Simulation summary

amorphous Si3N4 with 4.3 NH2 and 4.3 NH per nm², reaction N-H* + Hf(MeCp)2Me(OMe) → N-Hf(MeCp)2Me* + MeOH (Hf(MeCp)2Me(OMe) = methoxo(methyl)bis(methylcyclopentadienyl)hafnium) at a full inhibitor layer of acetylacetone (enol) (bound by Hacac + NH2* → C5H7O2* + NH3; 3.4 per nm²), less one molecule per cell,, 1.16 nm² cell, gas at 10 Pa by transition-state theory on HSE06-D3(BJ)//r2SCAN+rVV10 (remark: not checked against measurements; a higher saddle may lie on the way; a spectator ligand has slipped on or left its metal; its edge-sharing tetrahedra may be unusually reactive; one patch of a glass that a learned potential made; the slab has a lower form; with estimated vibrations) -> log₁₀ of the net reaction rate per surface site (s⁻¹) at 150 °C, side reactions ignored -36.5, log₁₀ of the net reaction rate per surface site (s⁻¹) at 250 °C, side reactions ignored -30.5, log₁₀ of the net reaction rate per surface site (s⁻¹) at 350 °C, side reactions ignored -26.4
gaseous AlCl2(Me-amd), name: dichloro(N,N'-dimethylacetamidinato)aluminium by ωB97M-V//ωB97X-D3(BJ) (remark: the ion is at best metastable) -> proportion of C 2p character in the extra electron's orbital in the optimised anion structure 44 %, proportion of N 2p character in the extra electron's orbital in the optimised anion structure 26 %, proportion of H 1s character in the extra electron's orbital in the optimised anion structure 10 %, proportion of C 2s character in the extra electron's orbital in the optimised anion structure 5 %, proportion of Al 3p character in the extra electron's orbital in the optimised anion structure 5 %, weight of the relaxed anion's excess-electron orbital outside the span of the occupied free-atom shells 7 %
vacuum-separated HfO₂ (101) slab containing 8 cation planes and constructed from the non-centrosymmetric orthorhombic structure (space group Pca2_1), polar c axis, coverage of 5 H₂O per 36 Å² on each face by PBEsol on r2SCAN+rVV10 geometries (remark: the same calculation in r2SCAN+rVV10 missed its lab check; includes the effect of the field from its faces' net charge; it may have no barrier to the lower form; only metastable) -> ΔE_ads per H₂O vs. the bare slab (exothermic if negative) -1.200 eV
perovskite BaTiO₃ with 3 Ti replaced by Hf in a supercell of 8 formula units, single SQS realization, lattice and atoms fully relaxed at zero pressure, Cm, axes apc ≤ bpc ≤ cpc by DFT-PBEsol (remark: not checked against measurements) -> unit-cell dimension a 4.027 Å, b-axis lattice constant 4.080 Å, c-axis lattice constant 4.080 Å, cell volume per formula unit 67.04 Å^3, mean angle subtended at a shared anion by adjacent octahedral cations 174.0 °, max(abs(α − 90°), abs(β − 90°), abs(γ − 90°)) 0.2 °
gaseous Ti(C14H25N2)2(NMe2)2 (C14H25N2 has SMILES CC(=NC1CCCCC1)[N-]C1CCCCC1), from the crystal with space group P21, 2 formula units per primitive cell by rev-vdW-DF2 -> total dipole moment μ_tot 1.36 D, average Ti-N bond distance 2.106 Å
Si, interstitial scandium atom, charge +2, spin 1/2, about C3v symmetry, nucleus: Sc with 10 Si at 2.49 to 2.83 Å, part of the defect and with the most spin by hybrid DFT (HSE06) (remark: not checked against measurements) -> ⁴⁵Sc quadrupolar coupling constant CQ 8.18 MHz, quadrupole asymmetry parameter 0.00
gas-phase reaction SeMePh → SeMe + Ph by a collision-limit estimate on CCSD(T)//PBE0-D3(BJ) (remark: not checked against measurements) -> log10 of an upper bound on the high-pressure rate constant in s⁻¹ at 200 °C -15.7, log10 of an upper bound on the high-pressure rate constant in s⁻¹ at 300 °C -9.7, log10 of an upper bound on the high-pressure rate constant in s⁻¹ at 400 °C -5.5
amorphous In-Ga-Zn oxide (In:Ga:Zn = 1:4:1), 13 O atoms (those within 4 Å of the defect) at an O vacancy (charge 0; the missing O was bonded to 1 In and 2 Ga; nearest metals Ga at 1.3 Å, Ga at 1.7 Å, In at 2.5 Å, Ga at 3.1 Å and Ga at 3.4 Å) by DFT (r2SCAN) (remark: not checked against measurements; a learned potential made the glass) -> mean O 1s binding energy shift in the initial-state approximation, relative to the same atoms without the defect 0.01 eV